Computed values

[r²SCAN shifted to the HSE06 gap] Fe1 P1 S1 (space group P21/c): refractive index n (λ → ∞) = 4.04, ε∞ = 16.3, index of refraction at 589 nm = 4.72, birefringence Δn at long wavelengths = 0.150, double refraction for 589 nm light = 1.020, photon energy at which the direct absorption coefficient reaches 1 μm⁻¹ = 1.59 eV
[r²SCAN+U shifted to the HSE06 gap] V5O12 (space group C2): refractive index n (λ → ∞) = 2.14, ε∞ = 4.56, index of refraction at 589 nm = 2.23, birefringence Δn at long wavelengths = 0.120, double refraction for 589 nm light = 0.141, constringence = 16
[r²SCAN shifted to the HSE06 gap] Ge1 O6 Se1 Sr1 (space group P-31c): refractive index n (λ → ∞) = 1.80, ε∞ = 3.25, index of refraction at 589 nm = 1.83, birefringence Δn at long wavelengths = 0.040, double refraction for 589 nm light = 0.044, constringence = 49
[r²SCAN+rVV10 shifted to the HSE06 gap] Br2 C1 Lu2 (space group P-3m1): refractive index n (λ → ∞) = 2.61, ε∞ = 6.81, index of refraction at 589 nm = 2.82, birefringence Δn at long wavelengths = 0.286, double refraction for 589 nm light = 0.233, photon energy at which the direct absorption coefficient reaches 1 μm⁻¹ = 1.81 eV
[r²SCAN+U shifted to the HSE06 gap] Li3 Mn1 O8 P2 (space group C2/c): refractive index n (λ → ∞) = 1.72, ε∞ = 2.96, index of refraction at 589 nm = 1.75, birefringence Δn at long wavelengths = 0.100, double refraction for 589 nm light = 0.116, constringence = 35
[r²SCAN+U shifted to the HSE06 gap] Ca2 Mn1 O6 Ta1 (space group P-1): refractive index n (λ → ∞) = 2.06, ε∞ = 4.26, index of refraction at 589 nm = 2.12, birefringence Δn at long wavelengths = 0.094, double refraction for 589 nm light = 0.111, constringence = 27
[r²SCAN shifted to the HSE06 gap] Ba2CmF8 (space group C2/m): refractive index n (λ → ∞) = 1.69, ε∞ = 2.85, index of refraction at 589 nm = 1.79, birefringence Δn at long wavelengths = 0.075, double refraction for 589 nm light = 0.133, photon energy at which the direct absorption coefficient reaches 1 μm⁻¹ = 2.51 eV
[r²SCAN+U shifted to the HSE06 gap] Al1 Ba2 F11 V2 (space group P32): refractive index n (λ → ∞) = 1.53, ε∞ = 2.34, index of refraction at 589 nm = 1.54, birefringence Δn at long wavelengths = 0.003, double refraction for 589 nm light = 0.002, constringence = 74
[r²SCAN+rVV10 shifted to the HSE06 gap] C32H36AsClNO4Rh (space group P1): refractive index n (λ → ∞) = 1.76, ε∞ = 3.10, index of refraction at 589 nm = 1.80, birefringence Δn at long wavelengths = 0.100, double refraction for 589 nm light = 0.110, constringence = 27
[r²SCAN shifted to the HSE06 gap] Dy1 P1 S4 (space group I41/acd): refractive index n (λ → ∞) = 2.36, ε∞ = 5.58, index of refraction at 589 nm = 2.47, birefringence Δn at long wavelengths = 0.050, double refraction for 589 nm light = 0.057, constringence = 17
[r²SCAN shifted to the HSE06 gap] F4 Li6 O1 (space group Cmcm): refractive index n (λ → ∞) = 1.45, ε∞ = 2.10, index of refraction at 589 nm = 1.46, birefringence Δn at long wavelengths = 0.029, double refraction for 589 nm light = 0.031, constringence = 81
[r²SCAN shifted to the HSE06 gap+SOC] Cs2HgI2F2 (space group I4/mmm): refractive index n (λ → ∞) = 1.89, ε∞ = 3.58, index of refraction at 589 nm = 1.96, birefringence Δn at long wavelengths = 0.272, double refraction for 589 nm light = 0.335, constringence = 17